Within HSE06-D3(BJ)//r2SCAN+rVV10, the reaction ZrH3* + F* → Zr vacancy + ZrH3F(g) at a top Zr atom (originally bonded to 6 F; already out on the surface, 6.4 Å from its lattice site) on F-terminated m-ZrO2(-111) (18.0 F nm⁻²) (rebuilt surface, 1.33 nm² simulation cell) (remark: not checked against measurements; includes a rearrangement of the surface; the surface has many rebuilt forms, and lower ones may exist; the surface is metastable, as it has a lower form) is found to have a desorption energy of the etch product of 3.96 eV. Sodium hopping between interstitial positions in hexagonal molybdenum phosphide (#187) was studied in r²SCAN, where its Bader charge of Na (in the lowest state) equals 0.68 e, its magnetic moment of Na (in the lowest state) equals 0 μB, its relaxation volume (in the lowest state) equals 16.7 Å³, its shortest Na-P distance (in the lowest state) equals 2.18 Å and its shortest Na-Mo distance (in the lowest state) equals 2.54 Å. Within HSE06, V_O defect in the interface region of a-HfO2 on a-Al2O3 (at a depth of 1.9 Å in amorphous HfO2 from interface 1, 3-fold coordinated by Hf) (remark: one site in one model) is found to have a net spin moment (charge state +1) of 1 μB, a shortest distance across the vacancy, Hf-Hf (charge state +1) of 3.28 Å and a largest Hirshfeld spin of one atom, on Hf (charge state +1) of 0.30 μB. Within r²SCAN, a Si dangling bond with three Si back-bonds in the near-interface region of Si(001) covered by HfSiO4 (0.5 Å into the Si from interface 2, the lower (001) face of Si against HfSiO4, total charge -1, reaction: Si-H + H in a bond of the channel → bare Si + H2) (remark: one path at one site in one model; the bonds that change differ from those named; only H's modes are counted; the same calculation in HSE06 missed its lab check) is found to have a zero-point correction to the forward barrier (with hydrogen) of -0.140 eV, a zero-point correction to the forward barrier (with deuterium) of -0.099 eV, a zero-point correction to the reverse barrier (with hydrogen) of -0.098 eV, a zero-point correction to the reverse barrier (with deuterium) of -0.069 eV, a zero-point correction to the reaction energy (with hydrogen) of -0.042 eV and a zero-point correction to the reaction energy (with deuterium) of -0.030 eV. An In atom (bonded to 5 O; 3.98 Å from the defect) at an O vacancy holding one H (charge +1; as H on metal; the missing O was bonded to 3 In; nearest metals In at 2.1 Å, In at 2.2 Å, In at 2.2 Å, In at 3.0 Å and In at 3.5 Å) in amorphous In-Ga-Zn oxide (In:Ga:Zn = 4:1:1) was studied in r²SCAN (remark: not checked against measurements; a learned potential made the glass; without the cell's charged background, about 0.2 eV higher per unit of positive charge; with the core hole its sign may differ), where its initial-state In 1s binding-energy shift (relative to its element's mean in the defect-free film) equals 0.18 eV and its initial-state In 1s binding-energy shift (relative to the same atom without the defect) equals 0.11 eV. A metal with a share of the trapped electrons at interstitial H (charge -1; with two electrons trapped on metals) in amorphous InGaZnO_x (In/Ga/Zn molar ratio 1/3/6) was studied in HSE06 on r2SCAN geometries (remark: such values missed their lab check, which had only other elements; a learned potential made the glass; some sites may ionize in a larger cell; most sites include a lasting rearrangement of the glass; most sites are probably less stable than at charge +1), where its size of the quadrupole coupling C_Q of ¹¹⁵In (mean over 17 sites where that is In) equals 318 MHz, its size of the quadrupole coupling C_Q of ¹¹⁵In (lowest of 17 sites where that is In) equals 84 MHz, its size of the quadrupole coupling C_Q of ¹¹⁵In (highest of 17 sites where that is In) equals 460 MHz, its scatter (1σ) of the size of the quadrupole coupling C_Q of ¹¹⁵In (over 17 sites where that is In) equals 100 MHz, its size of the quadrupole coupling C_Q of ¹¹⁵In (mean over the 6 sites where it's bonded to 3 O) equals 373 MHz and its size of the quadrupole coupling C_Q of ¹¹⁵In (mean over the 10 sites where it's bonded to 4 O) equals 308 MHz. Ti-doped antipolar orthorhombic Pbca Hf0.5Zr0.5O2 with 12.5% of the cation sites occupied by Ti (εxx = εyy = +2% referred to the polar phase's (001) plane, this phase's own lowest-energy orientation, one SQS realization, Hf14Zr14Ti4O64) was studied in LDA (remark: not checked against measurements), where its shortest edge of the pseudocubic cell equals 4.848 Å, its middle edge of the pseudocubic cell equals 5.052 Å and its longest edge of the pseudocubic cell equals 5.275 Å. Within r²SCAN, a lanthanum substitutional on silicon (La_Si) in cubic nickel disilicide (#225) (remark: not checked against measurements) is found to have a solution energy (against bulk La and bulk Si) of 3.20 eV. the transition state of the gas-phase ligand exchange Ni(CH2CHCH2)Cp + In(CH3)3 → Ni(CH3)Cp + In(CH2CHCH2)(CH3)2 (reaction path with 2S+1 = 1) was studied in ωB97X-D3(BJ), where its Ni-C distance (breaking bond) equals 2.31 Å, its Ni-C Mayer bond order (breaking bond) equals 0.76, its In-C distance (breaking bond) equals 3.28 Å, its In-C Mayer bond order (breaking bond) equals 0.04, its Ni-C distance (forming bond) equals 1.91 Å and its Ni-C Mayer bond order (forming bond) equals 1.01. Within LDA, a bilayer of SnSSe (S-Sn-Se from the bottom) on SnSSe (Se-Sn-S from the bottom) sliding from AcB CaB to AcB AbC stacking (sites lettered from the bottom, anions in capitals) (remark: not checked against measurements) is found to have a lattice constant (fixed at the lone layer's) of 3.696 Å, a change in the electrostatic potential step (vacuum above minus below) of 99.1 mV, a switchable 2D polarization (half the magnitude of the change in the vertical dipole per area) of 0.439 pC/m, a sliding barrier of 26.77 meV per unit cell, a sliding barrier per area of 2.263 meV/Å² and a peak interlayer shear stress of 544 MPa. Within harmonic transition-state theory on RPBE//rev-vdW-DF2, the reaction HCOOH* → HCOO* + H* on Ru(0001) precovered with 1.3 dmbd per nm² (1.59 nm² cell, dmbd: 2,3-dimethylbutadiene) (remark: any barrier to entering the layer is left out) is found to have a log10 of the reaction probability per collision from the gas (300 °C, if the layer doesn't block it) of -4.0. An iron substitutional on indium (Fe_In) in indium(III) phosphide (charge -1, spin 2, about D2d symmetry, nucleus: In with 4 P at 2.56 Å, 8.34 Å from the atom with the most spin, mean of 4 alike) was studied in PBEsol on HSE06 geometries (remark: a mean over unlike nuclei or directions; another electronic state than HSE06's; the isotropic part lacks core polarization), where its isotropic ¹¹⁵In hyperfine coupling a equals 3.23 MHz and its axial ¹¹⁵In hyperfine coupling b (A∥ = a + 2b) equals 0.18 MHz. Within HSE06-D3(BJ) on r2SCAN+rVV10 geometries, a bilayer of α-In2Se3-type Ga2Te3 (fourfold side down) on α-In2Se3-type Ga2Te3 (fourfold side up) in AcBbA CbBaC stacking (sites lettered from the bottom, anions in capitals) (remark: not checked against measurements; a layer's own planes slip at some shifts, so it may keep its form only by symmetry; sensitive to the layer spacing, which this method didn't relax) is found to have an energy relative to AcBbA BaAcB stacking of -13.72 meV per unit cell. Within PBEsol on r2SCAN geometries, an added silver atom in amorphous SiO2 of normal density made by bond switching (EF = E_CBM − Eg/2) (remark: not checked against measurements; the glass is a bond-switching model) is found to have a most stable charge state of 1 e. An O atom (neighbours Zn at 1.93 Å (which has 4 O), Ga at 1.94 Å (4 O), Ga at 1.96 Å (5 O); 3.5 Å from the defect) at interstitial H (charge -1; as H on metal; nearest metals Ga at 1.5 Å, Zn at 2.1 Å, Ga at 2.7 Å, Zn at 2.9 Å and Ga at 3.1 Å) in amorphous Ga-Zn-O with Ga:Zn = 1:1 was studied in r²SCAN (remark: not checked against measurements; a learned potential made the glass; usually not the lowest form at this charge; without the cell's charged background, about 0.2 eV higher per unit of positive charge; with the core hole its sign may differ), where its initial-state O 1s binding-energy shift (relative to its element's mean in the defect-free film) equals -0.67 eV and its initial-state O 1s binding-energy shift (relative to the same atom without the defect) equals -0.82 eV. The etch step F(g) → F (on its neighbour Si), with the surface's C-Si parted (the first reaction of F• near the C-Si back bond of (*Si)3CF) on 4H-SiC(000-1), with one F on each top C atom (0.98 nm² cell) was studied in r2SCAN+rVV10 (remark: on the hexagonally stacked one of this polytype's two terraces), where its Bader charge of the reacting Si atom at the transition state equals 2.85 e and its Bader charge of the reacting F atom at the transition state equals -0.14 e. Within B3LYP-D4/C-PCM, the second intermediate in the aqueous cleavage of the Si-H bond of SiH2(NH2)-H (a cluster model of hydrogen-rich nitride or polysilazane) by HF2⁻ (3 further explicit waters, etchant at 1 mol/L, associative path; at this point: adduct) is found to have a Si-H distance (bond to the leaving group) of 1.533 Å. A Ga atom (bonded to 5 O; 3.34 Å from the defect) at an O vacancy holding one H (charge -1; as H on metal; the missing O was bonded to 1 In and 3 Ga; nearest metals Ga at 1.7 Å, Ga at 1.9 Å, Ga at 2.2 Å, In at 2.5 Å and Ga at 3.4 Å) in amorphous In-Ga-O with In:Ga = 1:2 was studied in HSE06 on r2SCAN geometries (remark: such values missed their lab check; a learned potential made the glass; it may ionize in a larger cell; metals trap two of the electrons, and in HSE06 such forms are almost never as stable as charge +1), where its quadrupole coupling C_Q of ⁷¹Ga equals 15.0 MHz. Within r2SCAN+rVV10, polar orthorhombic (Pca21) HfO2 with Sc on 6.25% of the cation sites and compensating vacancies on 1.56% of the O sites ((111) film at +1% biaxial strain, one quasi-random Hf30Sc2O63 cell, uniform polarization reversal with oxygen crossing the cation planes, through Pbcm) (remark: this method missed its lab check; real films switch at far lower fields) is found to have an intrinsic coercive field from the path's steepest slope (forward) of 19.2 MV/cm and an intrinsic coercive field from the path's steepest slope (backward) of 18.7 MV/cm. Within HSE06 on r2SCAN geometries, an O atom (bonded to 3 In and 1 Zn; 3.06 Å from the defect) at interstitial H (charge +1; as a hydroxyl; nearest metals Ga at 2.5 Å, In at 2.7 Å, Ga at 2.9 Å, In at 3.1 Å and Zn at 3.1 Å) in amorphous InGaZnO4 (cooled at 3 K/ps) (remark: such values missed their lab check; a learned potential made the glass) is found to have a quadrupole coupling C_Q of ¹⁷O of -2.38 MHz. Within RPBE-D3//r2SCAN+rVV10, NF3 on the GaN(0001) surface with 3/4 ML OH and 1/4 ML H2O on the top Ga atoms (coverage 0.95 per nm², reacted: split into NOF (with O from the surface, unbound) and 2 × F (on Ga), 2 F-N bonds opened) (remark: not checked against measurements; the slab has an unscreened polarization field; the surface is metastable, as it has a lower form; other products may be lower) is found to have a reactive adsorption energy from the gas (negative if exothermic) of -3.66 eV. Within HSE06, N on O's site with added F near the interface of amorphous Al2O3 on amorphous InGaZnO4 (6.5 Å into the amorphous InGaZnO4 from interface 1) (remark: one site in one model; includes a wider rearrangement of the stack; its depth differs with its charge; not checked against measurements) is found to have a binding energy (positive if bound) relative to interstitial F 6.3 Å into the amorphous InGaZnO4 (Fermi level at the CBM of amorphous InGaZnO4) of 0.30 eV. rocksalt MgO with 1 Al_Mg and 1 N_O per 16 f.u. (energetically most favorable arrangement found, stress-free cell (I4mm)) was studied in LDA (remark: not checked against measurements), where its calculated band gap equals 3.9 eV. An O atom (in C5H12CuNO; bonded to C and Cu; accepting an H bond from O) of the adsorbed product of the step O-H* + Cu(dmap)2 → O-Cu(dmap)* + Hdmap (dmap = 1-dimethylamino-2-propoxo) on α-cristobalite SiO2(101) with 4.9 single silanols per nm² (coverage 0.61 per nm²) was studied in r2SCAN on r2SCAN+rVV10 geometries (remark: the product may have lower forms), where its Bader charge of O (ground state) equals -1.17 e, its Bader charge of O (with the core hole, counting its charge) equals -0.71 e and its adsorbate's gain of Bader electrons with the core hole (which overstates the charge transfer) equals 0.22.